formula & symmetry & method & result \\
\hline
NiCu3Al2 & Cmmm & r²SCAN & unscreened Drude plasma energy 7.30 eV; minimum unscreened plasma energy over polarizations 6.99 eV; position of the lowest plasmon resonance 17.14 eV; negative of the ratio of the real to the imaginary part of the permittivity at 633 nm 0.04; fraction of incident sunlight absorbed by an opaque specimen 30 %; luminous transmittance of a 10 nm thick film 27 % \\
La3Rh2 & R-3c & r²SCAN & La–Rh nearest-neighbor distance 2.88 Å \\
SrY5 & Cm & r²SCAN & net magnetic moment μ 0.0 μB/atom \\
HgCdTe2 & P-4m2 & r2SCAN+rVV10 & hole effective mass m_h* in the (001) plane 0.53 m_0; m_h* (∥ c) 0.54 m_0 \\